[LDA] ScTiCu2 in P4/mmm: calculated energy band gap = 0.00 eV
[MACE-MPA-0 (machine-learned potential)] intermetallic CoCuAl₂ in P4/mmm: formation enthalpy = -0.40 eV per atom
[PBE] Lu₃CuS₃Te₂ in P6̄2m, +3% biaxial strain parallel to (101̄0): cell volume per atom = 37.2 A^3/atom
[PBE] Fe3Co2Mn in P4/mmm, -3% biaxial strain in the (001) plane: unit-cell parameter a = 2.746 Å, c-axis length = 8.871 Å, ρ = 8.449 g/cm3, mean nearest-neighbour (NN) spacing = 2.437 Å, minimum distance from Mn to its nearest neighbors = 2.435 Å, distance from Mn to its farthest first-shell neighbor = 2.435 Å
[r2SCAN+D4] wurtzite AlSb in P63mc, +0.5% biaxial strain in the (11-20) plane: energy relative to the unstrained structure = 0.519 meV/atom, direction-averaged in-plane stress σip (positive for tension) = 0.590 GPa
[PBE] intermetallic WMo in Cmmm, -2% biaxial strain parallel to (001): cell volume per atom = 15.6 A^3/atom
[MACE-MPA-0 (machine-learned potential)] Sr₂HfSnS₆ (strontium hafnium tin sulfide) in P3̄m1: formation enthalpy = -1.30 eV per atom
[PBEsol] Cu₂CoMnO₄ (copper cobalt manganese oxide) in I4̄m2, +1% biaxial strain parallel to (001): largest atomic spin magnetic moment = 3.586 μB, energy relative to the unstrained structure = 1.648 meV/atom, direction-averaged in-plane stress σip (positive for tension) = 2.972 GPa